Simulation summary

Within r2SCAN+rVV10, H adsorbed on clean Al(100), coverage 0.8 nm⁻² (periodic surface cell, 1.27 nm² in area) (remark: from a provisional projection) is found to have an initial-state average ICOHP of the back bonds to Al left unbroken, for surface Al that gains 1 added H neighbors of -2.06 eV and an ICOHP_avg,after of retained Al–Al back bonds for surface Al coordinated by 1 added H of -1.88 eV.